Calculated properties

Calculations on the reaction CH3NCH2* → CH2NCH2* + H* on Al-terminated Ni2Al3(10-11) with RPBE//rev-vdW-DF2 yield a forward barrier Ea,fwd, referenced to the adsorbed reactant of 0.81 eV and an ETS relative to the gas-phase reactant of -0.95 eV.